Simulation summary

| Formula | Symmetry | System | Functional | Result |
|---|---|---|---|---|
| In3Ga2Sb5 | I-4m2, #119 | +3% shear, axes [110] and [001] | DFT-r2SCAN | mean nearest-neighbour (NN) spacing 2.733 angstrom; minimum first-shell distance around In 2.805 angstrom; largest In–ligand distance in the first coordination shell 2.830 angstrom |
| BaCu2S2 | I4/mmm | +3.6% shear strain between [001] and [100] | DFT-PBEsol | mean nearest-neighbour (NN) spacing 2.514 angstrom; minimum first-shell distance around Cu 2.350 angstrom; largest Cu–ligand distance in the first coordination shell 2.377 angstrom |